## YCoMnO5 (C2/c)
r2SCAN+U results
largest atomic moment: 2.79 μB
magnetisation: 0.13 T
lead of parallel spins over the best other order: -66 meV per magnetic atom

## NaMoO2 (R-3m)
r2SCAN+U results
largest atomic moment: 1.76 μB
magnetisation: 0.00 T
lead of parallel spins over the best other order: -121 meV per magnetic atom

## Bi3NiO6 (P-1)
r2SCAN+U+rVV10 results
remark: the magnetic order is undecided
largest atomic moment: 1.69 μB
magnetisation: 0.05 T
lead of parallel spins over the best other order: -1 meV per magnetic atom

## Ni3SnO5 (P-31m)
r2SCAN+U+rVV10 results
largest atomic moment: 1.67 μB
magnetisation: 0.00 T
lead of parallel spins over the best other order: -56 meV per magnetic atom

## Co4Ni (I4/m, no. 87)
r2SCAN results
largest atomic moment: 1.97 μB
magnetisation: 1.76 T
size of the spin polarisation at Fermi level: 71 %
lead of parallel spins over the best other order: 137 meV per magnetic atom
measured: Ni0.2Co0.8 (alloy, hcp, P63/mmc): saturation magnetisation = 1.635 T

## NiRhTe4 (P2_1/c, no. 14)
r2SCAN results
largest atomic moment: 0.73 μB
magnetisation: 0.00 T
size of the spin polarisation at Fermi level: 0.00 %
lead of parallel spins over the best other order: -36 meV per magnetic atom

## HgNi3O4 (P-3m1, no. 164)
r2SCANh results
largest atomic moment: 1.66 μB
magnetisation: 0.00 T
lead of parallel spins over the best other order: -75 meV per magnetic atom

## FeSiP3O11 (R-3c)
r2SCAN+U results
largest atomic moment: 4.11 μB
magnetisation: 0.00 T
lead of parallel spins over the best other order: -2 meV per magnetic atom

## As3Mn12NTe6 (Cm, no. 8)
r2SCAN+rVV10 results
largest atomic moment: 4.14 μB
magnetisation: 0.00 T
lead of parallel spins over the best other order: -420.3 meV per magnetic atom

## La2ZnNiS6 (Pc)
r2SCAN+rVV10 results
remark: the magnetic order is undecided
largest atomic moment: 0.27 μB
magnetisation: 0.02 T
size of the spin polarisation at Fermi level: 48 %
lead of parallel spins over the best other order: 0.0 meV per magnetic atom

## LaMo2O6 (Pc)
r2SCAN+U results
largest atomic moment: 0.98 μB
magnetisation: 0.00 T
lead of parallel spins over the best other order: -40 meV per magnetic atom

## BiInNbTe5 (P3)
r2SCAN+rVV10 results
remark: the magnetic order is undecided
largest atomic moment: 0.35 μB
magnetisation: 0.02 T
size of the spin polarisation at Fermi level: 8 %
lead of parallel spins over the best other order: 0.0 meV per magnetic atom

## CoF4Sn (I4/mcm, no. 140)
r2SCAN+U+rVV10 results
largest atomic moment: 2.61 μB
magnetisation: 0.00 T
lead of parallel spins over the best other order: -2 meV per magnetic atom

## Ba3N4Sn3 (C2, no. 5)
r2SCAN results
largest atomic moment: 0.22 μB
magnetisation: 0.00 T
size of the spin polarisation at Fermi level: 0.00 %
lead of parallel spins over the best other order: -25 meV per magnetic atom

## MoNi2Se5 (P-3m1, no. 164)
r2SCAN+rVV10 results
largest atomic moment: 0.59 μB
magnetisation: 0.00 T
size of the spin polarisation at Fermi level: 0.00 %
lead of parallel spins over the best other order: -17 meV per magnetic atom

## Fe9Sn (C2/m, no. 12)
r2SCAN results
largest atomic moment: 2.84 μB
magnetisation: 2.18 T
size of the spin polarisation at Fermi level: 45 %
lead of parallel spins over the best other order: 63 meV per magnetic atom

## KO6SrTaTc (Cmmm, no. 65)
r2SCAN results
largest atomic moment: 1.39 μB
lead of parallel spins over the best other order: -390.6 meV per magnetic atom

## CoRu3Ga4 (P4/mmm)
r2SCAN results
largest atomic moment: 0.89 μB
magnetisation: 0.00 T
size of the spin polarisation at Fermi level: 0.00 %
lead of parallel spins over the best other order: -14 meV per magnetic atom

## B2FeO6V (R-3, no. 148)
r2SCAN+U results
largest atomic moment: 4.06 μB
magnetisation: 0.39 T
lead of parallel spins over the best other order: -65 meV per magnetic atom

## Fe2Re4O16(S2)·12H2O (P-1)
r2SCAN+rVV10 results
largest atomic moment: 3.79 μB
magnetisation: 0.00 T
lead of parallel spins over the best other order: -77.9 meV per magnetic atom

## InNiO3 (P31c, no. 159)
r2SCAN+U results
largest atomic moment: 1.67 μB
magnetisation: 0.00 T
lead of parallel spins over the best other order: -1 meV per magnetic atom

## Cl5IrNi (C2/m, no. 12)
r2SCAN+U+rVV10 results
largest atomic moment: 1.65 μB
magnetisation: 0.00 T
lead of parallel spins over the best other order: -1 meV per magnetic atom

## B2Fe2OsY (P6_422, no. 181)
r2SCAN results
largest atomic moment: 2.28 μB
magnetisation: 0.00 T
size of the spin polarisation at Fermi level: 0.00 %
lead of parallel spins over the best other order: -6.8 meV per magnetic atom

## NaO15Sr8Ta3 (P3, no. 143)
r2SCAN results
remark: the magnetic order is undecided
largest atomic moment: 0.03 μB
magnetisation: 0.05 T